Al3GaPAs2Sb (space group Cm) was studied in HSE06+D3(BJ)-ATM (remark: doubtful: it includes the strain energy of another functional's geometry), where its alloy formation enthalpy from the P-42m parent compounds Ga4PAs2Sb and Al4PAs2Sb equals 1.605 meV/atom.

monoclinic Al2Ga2PAs2Sb (space group #3) was studied in HSE06+D3(BJ)-ATM (remark: doubtful: it includes the strain energy of another functional's geometry), where its alloy formation enthalpy from the P-42m parent compounds Ga4PAs2Sb and Al4PAs2Sb equals 2.088 meV/atom.